First-principles data

Crystal  Symmetry  Case  Functional  Remark  Result
SrCu₂SnSb₂  P3̄m1  tellurium at the antimony position (TeSb), 1 in every 8 substituted  r2SCAN+SOC  -  near-Fermi-level density of states (DOS, window half-width ≈ 0.4 eV) 0.210 states/eV per atom
TaVW₄  P4/mmm  neutral tantalum antisite on the tungsten site (Ta_{W}) (next to 4 Ta, 1 V and 9 W), 24-atom supercell, referenced to the pure elements  AM05  doubtful: it includes the strain energy of another functional's geometry  formation energy E_f 0.1 eV